Simulation summary

* xenotime-type lutetium orthophosphate: DD-RSH-CAM+SOC calculated minimum direct band gap 10.21 eV; vs lab value: band gap 8.27 eV (approximate value)
* Cs2Li2ThO4 (C2/m): HLE16 calculated minimum direct band gap 3.810 eV